Na3NdBi2S6 [C2/m, #12] was studied in HSE06 (remark: 4f levels left out), where its calculated band gap with spin-orbit coupling equals 2.22 eV and its calculated least direct gap with spin-orbit coupling equals 2.38 eV. YVO3 [P21/c] was studied in r²SCAN+U, where its energy above hull equals 0.0 meV/atom and its density equals 5.55 g/cm³. In2UBr6 [P21/c] was studied in r²SCAN+U shifted to the HSE06 gap, where its refractive index at 589 nm (at 15° from c) equals 2.10 and its refractive index at 589 nm (at 19° from a) equals 2.12. Within r²SCAN+rVV10, TlAgHgTe2 [C2/m] is found to have a quadrupole coupling size (Hg) of 478 MHz and a highest NQR line (Hg) of 240 MHz. Within r²SCAN with HSE06 band edges, a Ta_Ag center in Ag2Ta4O11 [R-3c, #167] (at the chemical potentials of the host's decomposition phases) (remark: further charges may be stable) is found to have a formation energy with Fermi level at valence band top (charge +3) of -1.38 eV. Within r²SCAN, Sc2HfPt9 [P4/mmm] is found to have a field gradient Vzz (Hf) of -1.41 ×10²¹ V/m². Sc2Cu2In [P4/mbm] was studied in r²SCAN, where its width of hyperbolic range equals 0.00 eV. Within r²SCAN+U, Ni2GaO4 [Fd-3m, #227] is found to have a reflectance (450 nm) of 10 %, a reflectance (550 nm) of 5 %, a reflectance (633 nm) of 39 % and a reflectance (650 nm) of 65 %. Holes in ordered Ba1.5Sr0.5Si [Pmc2_1, #26] was studied in r²SCAN+SOC (remark: The undoped crystal's own electrons and holes change the coefficient by 10 μV/K or more up to 10¹⁹ per cm³ at 600 K and up to 10²⁰ at 900 K, and the second set's often at heavier doping and lower temperature too. Those values, of which some even have their sign reversed, hang on the gap, and on giving electrons and holes the same relaxation time. r2SCAN usually makes a gap too narrow. HSE06 gives these bands a gap of 0.60 eV), where its highest power factor over relaxation time (300 K) equals 7.2 ×10¹⁰ W/(m K² s), its highest power factor over relaxation time (600 K) equals 19 ×10¹⁰ W/(m K² s) and its highest power factor over relaxation time (900 K) equals 28 ×10¹⁰ W/(m K² s). K2NpIr3O12 [R-3m, #166] was studied in r²SCAN, where its field gradient's asymmetry (K) equals 0.08, its field gradient Vzz (Ir) equals 30.4 ×10²¹ V/m² and its field gradient's asymmetry (Ir) equals 0.54. Within r²SCAN+SOC, Ni8Ir [I4/mmm, #139] is found to have an orbital moments (spins along c, Ir) of 0.160 μB and an orbital moments (spins along a, Ir) of 0.168 μB. Within r²SCAN, CaIn(PO4)2 [C2/m, #12] is found to have a universal anisotropy index of 0.74. Within r²SCAN+U+rVV10, Fe2(C2O4)(HPO4)2·2H2O [P-1, #2] (for T = 300 K) is found to have a lattice thermal conductivity (a) of 3.0 W/(m K), a lattice thermal conductivity (b) of 3.0 W/(m K) and a lattice thermal conductivity (c) of 3.3 W/(m K). Cr4Ru [I4/m] was studied in r²SCAN+SOC, where its orbital moments (spins along c, Cr) equals -0.003 μB, its orbital moments (spins along a, Cr) equals -0.003 μB and its orbital moments (spins along a, Ru) equals 0.076 μB. Within r²SCAN, Ag5AuF4 [Cm, #8] is found to have a field gradient Vzz (Au) of 19.2 ×10²¹ V/m², a field gradient's asymmetry (Au) of 0.37, a quadrupole coupling size (Au) of 255 MHz and a highest NQR line (Au) of 130 MHz. TiCr3Al2C2 [P3m1, #156] was studied in r²SCAN+SOC, where its orbital moments (spins along [0.50 1 −0.28], Ti) equals 0.000 μB and its orbital moments (spins along [0.50 1 0.13], Ti) equals -0.005 μB.